{"formula": "4Hb-tantalum(IV) selenide", "sg": "P63/mmc", "case": "vanadium dopant on a Ta site (site 2 of 2), 25% V", "xc": "HSE06+D3(BJ)", "remark": "doubtful", "spin polarisation near the Fermi level [%]": 23.45, "total spin moment per cell [μ_B]": 0.283}
{"formula": "Ir3Co4", "sg": "P-1", "xc": "hybrid DFT (HSE06)", "remark": "doubtful: the cells may be in different spin or electronic states, so their differences needn't come from the stated change", "spin polarisation near the Fermi level [%]": 16.69, "largest atomic spin magnetic moment [μ_B]": 2.139}
{"formula": "NdTe", "case": "(001) film, about 10 Å thick, with Y for the outermost Nd", "xc": "DFT-PBEsol", "spin polarisation near the Fermi level [%]": 70.76, "largest atomic spin magnetic moment [μ_B]": 3.456}
{"formula": "VPt2S4Te2", "sg": "C2/m", "case": "two-dimensional structure, 2 layers", "xc": "HISS", "remark": "doubtful", "spin polarisation near the Fermi level [%]": 14.04}
{"formula": "Ba2ScZrO6", "sg": "Fm-3m", "case": "Ti dopant on a Zr site (Ti_Zr), 1 in 4", "xc": "hybrid DFT (HSE06)", "spin polarisation near the Fermi level [%]": -90.69, "total spin moment per cell [μ_B]": 4, "largest atomic spin magnetic moment [μ_B]": 0.369}
{"formula": "Co4Ga3Ge", "sg": "P4/mmm", "xc": "DFT (r2SCAN)", "remark": "doubtful: the average over energy may be far from the value at the Fermi level itself, and can even change the other way", "spin polarisation near the Fermi level [%]": 20.94}
{"formula": "beta1-trinickel silicide", "case": "Na dopant on a Si site (Na_Si), 1 in 8", "xc": "hybrid DFT (HSE06)", "spin polarisation near the Fermi level [%]": 38.97, "largest atomic spin magnetic moment [μ_B]": 0.368}
{"formula": "Ba3FeRuO8", "sg": "R3m", "xc": "MS-B86bl", "spin polarisation near the Fermi level [%]": 1.45, "largest atomic spin magnetic moment [μ_B]": 2.885}
{"formula": "CrIr3(0001) slab", "sg": "P63/mmc", "case": "8.5 Å film", "xc": "DFT-PBEsol", "spin polarisation near the Fermi level [%]": 11.54, "largest atomic spin magnetic moment [μ_B]": 1.795}
{"formula": "MnCu2Al Heusler alloy(1 1 0) slab", "case": "8.3 Å film", "xc": "TM", "remark": "doubtful", "spin polarisation near the Fermi level [%]": -18.85}
{"formula": "Fe2PtPd", "sg": "P4/mmm", "case": "(110) surface, 3.8 Å film", "xc": "DFT-PBEsol", "spin polarisation near the Fermi level [%]": -60.95, "largest atomic spin magnetic moment [μ_B]": 3.088}
{"formula": "IrCo2(11-20) slab", "sg": "P-6m2", "case": "7.8 Å film", "xc": "hybrid DFT (HSE06)", "remark": "not the ground state; doubtful: the run may have ended in a false, metastable or unconverged electronic or spin state", "spin polarisation near the Fermi level [%]": -27.26, "largest atomic spin magnetic moment [μ_B]": 2.363}
{"formula": "Co2FeSi", "sg": "Fm-3m", "xc": "N12", "remark": "doubtful", "spin polarisation near the Fermi level [%]": -68.42}
{"formula": "TaNb5Co7", "sg": "R3m", "case": "Sn dopant on a Nb site (Sn_Nb) (site 5 of 5), 20% Sn", "xc": "r²SCAN+rVV10", "spin polarisation near the Fermi level [%]": -23.53, "largest atomic spin magnetic moment [μ_B]": 1.820}
{"formula": "Ba3Mn2CoO9", "sg": "R3m", "case": "neutral Ba-site vacancy (V_Ba) (site 2 of 3), 30-atom cell", "xc": "vdW-DF-C09", "remark": "doubtful: the smearing may have much effect on the result", "spin polarisation near the Fermi level [%]": -26.52, "total spin moment per cell [μ_B]": 3.005}
{"formula": "EuCdPb(11-20) slab", "sg": "P63mc", "case": "10.0 Å film", "xc": "hybrid DFT (HSE06)", "spin polarisation near the Fermi level [%]": 56.94, "largest atomic spin magnetic moment [μ_B]": 7.004}